Within r2SCAN meta-GGA, Zr3O (R-3c) ((11-20) in-plane biaxial strain of +3%) is found to have a computed E_g of 0.00 eV.

TcTlCsFCl5 (Imm2) was studied in DFT-LDA, where its computed E_g equals 0.00 eV.